First-principles data

clean monoclinic HfO₂(1̄11) surface, F atom (in F4W; bonded to W; F-W 1.85 Å) of the adsorbed product of the step WF5* → WF4* + F* (earlier: WF6 dissociates at its bond to F), coverage 0.76 × 10¹⁴ cm⁻² by r2SCAN on r2SCAN+rVV10 geometries (remark: the product may have lower forms) → Bader charge of F (ground state) -0.60 e
wet-etch step in which aqueous OH⁻ and N(CH₃)₄⁺ together break the Ge-Si bond of the SiGe model Ge(OH)₃-SiH₃, 3 additional explicit water molecules, 1 M preassociated etchant, associative pathway by r2SCAN-D4/SMD//B3LYP-D4 (remark: this method missed its lab check; the change with temperature is unreliable; ωB97M-V's barriers for Ge and SiGe are far above those from measured etch rates) → log10 of the Eyring rate per bond in s⁻¹ (80 °C, 1 mol/L of preassociated etchant) -0.2
GaN(10-10), with one NH2 on each top Ga and one H on each top N, etch step *NH + HI(g) → I (held as an anion, near the surface but with no covalent bond to it) + *NH-H (HI splitting its H-I bond), 0.99 nm² cell by HSE06-D3(BJ)//r2SCAN+rVV10 (remark: not checked against measurements; other bonds change too) → reaction energy (from the separated reactants to the product) -2.03 eV
gas-phase oxidative addition Rh(EtCp) + GeH4 → RhH(EtCp)(GeH3) by ωB97X-D3(BJ) (remark: a species has a lower isomer) → Hirshfeld charge on the Rh in the product 0.24 e
gaseous GaH2(NH2), name: amidodihydridogallium by G0W0@ωB97X-D3(BJ)//ωB97X-D3(BJ) (remark: not checked against measurements) → binding energy of occupied level 8 (counted from the highest, with levels of like energy grouped) 26.9 eV
Sb2Te3 (R-3m), tetradymite structure, in shear on (0001) along [1-100], other stresses relaxed by optB88-vdW → true shear stress (at 1.4% shear strain) 0.24 GPa, true shear stress (at 3.5% shear strain) 0.46 GPa, true shear stress (at 4.4% shear strain) 0.52 GPa, true shear stress (at 5.2% shear strain) 0.55 GPa, true shear stress (at 5.7% shear strain) 0.55 GPa, true shear stress (at 6.1% shear strain) 0.53 GPa
V_As near the interface of Al₂O₃ with cation-terminated In₀.₅Ga₀.₅As(001), interface 1, upper (001) surface of In₀.₅Ga₀.₅As, cation-terminated, adjoining Al₂O₃: site 2.0 Å within In₀.₅Ga₀.₅As, bonded to 2 Ga + 2 In by DFT-HSE06 (remark: one site in one model) → net spin moment (charge state +3) 0.00 μB, shortest distance across the vacancy, Ga-In (charge state +3) 5.06 Å
otherwise clean GaAs(110) surface, reaction H* + H* → H2(g) (recombinative desorption) at two bonded surface atoms (In-H and As-H), surface cell area 1.35 nm² by RPBE//r2SCAN+rVV10 (remark: r2SCAN+rVV10 missed its lab check on barriers; a higher saddle may lie on the way) → activation barrier 1.34 eV, reverse barrier (from the adsorbed products) 1.60 eV
monoclinic O₂Zr (P2₁/c), H–Cl defect pair (Hᵢ–Cl_O), charge -1, spin 1/2, on the O site with 3 Zr at a mean 2.09 Å, about C1 symmetry, nucleus: Zr with 7 O at 2.05 to 2.34 Å and 1 Cl at 3.28 Å, 4.02 Å from the atom with the most spin by PBEsol on HSE06 geometries (remark: not checked against measurements; the sign means little, as η is near 1) → quadrupole coupling eQVzz/h of ⁹¹Zr -28.0 MHz
amorphous In-Zn oxide (In:Zn = 1:2), O atom (bonded to 4 Zn; 3.10 Å from the defect) at interstitial H (charge +1; as a hydroxyl; nearest metals Zn at 2.4 Å, Zn at 2.5 Å, Zn at 2.6 Å, Zn at 2.7 Å and In at 2.7 Å) by LAK on r2SCAN geometries (remark: such values missed their lab check; a learned potential made the glass) → quadrupole coupling C_Q of ¹⁷O 0.92 MHz
gaseous GaCl2, name: gallium dichloride by binary-encounter-Bethe (BEB) theory on G0W0 levels//ωB97X-D3(BJ) (remark: not checked against measurements) → total electron-impact ionization cross section at 70 eV 9.76 Å², total electron-impact ionization cross section at 100 eV 9.38 Å², total electron-impact ionization cross section at 200 eV 7.47 Å², total electron-impact ionization cross section at 500 eV 4.54 Å², total electron-impact ionization cross section at 1000 eV 2.83 Å²
antipolar orthorhombic (Pbca) HfO2 with Tm on 12.5% of the cation sites and compensating vacancies on 3.12% of the O sites, stress-free, one quasi-random Hf28Tm4O62 cell by r2SCAN+rVV10 (remark: not checked against measurements) → shortest edge of the pseudocubic cell 5.034 Å, middle edge of the pseudocubic cell 5.102 Å, longest edge of the pseudocubic cell 5.237 Å
Ta occupying the Al sublattice at the Σ9 (221)[11̄0] symmetric tilt boundary of CsCl-structured NiAl, GB solute coverage = 1.35 atoms nm⁻² by RPBE (remark: not checked against measurements; a lower structure may exist) → segregation energy from the same sort of site in bulk NiAl (negative if bound) (most stable site) -0.64 eV
Ir(111) surface with a 1/4 ML (2×2) oxygen overlayer in fcc hollow sites, F atom (bonded to Ir of the surface) of reacted hexafluorobutadiene (split into F (on Ir) and C4F5 (on Ir and O)), coverage 0.98 × 10¹⁴ cm⁻² by r2SCAN ΔSCF on r2SCAN+rVV10 geometries (remark: not checked against measurements; other products may be lower) → core-level F 1s binding-energy shift (relative to F bonded to C in gaseous C4F6, F-C 1.31 Å, after adding the adsorbate-free surface's work function) -7.02 eV, initial-state part of the F 1s shift (relative to F bonded to C in gaseous C4F6, F-C 1.31 Å, after adding the adsorbate-free surface's work function) -2.99 eV, final-state (screening) part of the F 1s shift (relative to F bonded to C in gaseous C4F6, F-C 1.31 Å, after adding the adsorbate-free surface's work function) -4.03 eV
a-In–Ga–Zn–O with cation ratio In:Ga:Zn = 1:1:2, O atom (bonded to 2 In and 1 Ga at 1.83 to 2.16 Å), defect-free, melt-quenched sample 8 by DFT-r2SCAN (remark: such values missed their lab check; a learned potential made the glass) → quadrupole coupling C_Q of ¹⁷O 4.76 MHz, field-gradient asymmetry η 0.25
Mo (Im3̄m), decohesion at a (100) layer of scandium atoms substituting for molybdenum, 1 Sc per 4 primitive in-plane unit cells (planar density 2.52 × 10¹⁴ cm⁻²), electrically neutral cell, fracture plane between layers initially 1.58 Å apart by RPBE on rescaled r2SCAN geometries (remark: the same calculation in r2SCAN missed its lab check; may be of another magnetic state) → change in the relaxed work of separation per Sc atom (its segregation energy from the crystal to the new surface, negative if it embrittles) -1.50 eV, relative change in the relaxed work of separation (from the pure crystal's) -10.0 %
gaseous AlCl2(dmp), name: dichloro(3-dimethylaminopropyl)aluminium by CCSD(T)//ωB97X-D3(BJ) (remark: not checked against measurements; the ion is at best metastable) → anion vertical detachment energy 1.47 eV
single germanium vacancy near the boundary between SiO₂ and (001) Si₀.₅Ge₀.₅ pseudomorphically strained to silicon, 9.0 Å from interface 2 on the Si₀.₅Ge₀.₅ side, at a site with 2 Ge and 2 Si nearest neighbours by DFT-HSE06 (remark: one site in one model; a nearby site is lower; a lower state of another sort isn't counted; not converged with the cell's size; this method missed its lab check; includes rebonding) → vertical level above valence band of Si0.5Ge0.5 (charge -1 to -2) 0.72 eV, relaxation energy after the vertical transition (charge -1 to -2) 0.31 eV, vertical level above valence band of Si0.5Ge0.5 (charge -2 to -1) 0.19 eV, relaxation energy after the vertical transition (charge -2 to -1) 0.22 eV, mass-weighted displacement ΔQ between the charge states (-1/-2) 9.0 amu^½ Å
MgO₂Zn (Pmc2₁), K dopant on a Mg site, alloy with ordered site occupancies by DFT-r2SCAN → Bader charge of the K atom (defect charge -1) 0.77 e
a-In–Ga–Zn–O with cation ratio In:Ga:Zn = 2:1:3, Ga atom (bonded to 4 O at 1.84 to 1.89 Å), defect-free, melt-quenched sample 4 by HSE06 on r2SCAN geometries (remark: such values missed their lab check; a learned potential made the glass) → quadrupole coupling C_Q of ⁷¹Ga -17.4 MHz
Al(CH₃)₂Cl* dissociation to Al(CH₃)₂* + Cl* at the (100) surface of rhodium by harmonic transition-state theory on optB88-vdW//rev-vdW-DF2 (remark: the same calculation in rev-vdW-DF2 missed its lab check on barriers; it probably has a faster way to split) → log10 of the forward rate constant in s⁻¹ (200 °C) 10.7, log10 of the forward rate constant in s⁻¹ (300 °C) 11.1, log10 of the forward rate constant in s⁻¹ (400 °C) 11.4, log10 of the backward rate constant in s⁻¹ (300 °C, per site at unit coverages) 9.0, log10 of the reaction probability per collision from the gas (300 °C) 0.0
an extra Mn atom in organosilicate glass (SiCOH) with one methyl group to each Si, charge +1, mean over cells' lowest sites by DFT-r2SCAN (remark: the glass is a bond-switching model) → Bader charge of Mn 0.90 e, net spin moment 6 μB
tungstenite (S₂W) (P6₃/mmc), N–N defect pair (N_S–N_S), 2H polytype, at the measured lattice, charge 0, Cs symmetry, local vibrational mode: the 4th highest of 8, shared by the defect's N and N by DFT-r2SCAN → isotope shift of the harmonic wavenumber (¹⁵N in place of ¹⁴N at both of the defect's N) -18.9 cm-1
amorphous GaZnO_x (Ga/Zn = 5/1), O atom (bonded to 2 Ga and 2 Zn; 3.74 Å from the defect) at interstitial H (charge -1; as H on metal; nearest metals Zn at 1.7 Å, Ga at 1.7 Å, Zn at 2.8 Å, Ga at 3.1 Å and Ga at 3.1 Å) by DFT-r2SCAN (remark: such values missed their lab check; a learned potential made the glass; usually not the lowest form at this charge) → quadrupole coupling C_Q of ¹⁷O -3.07 MHz, field-gradient asymmetry η 0.72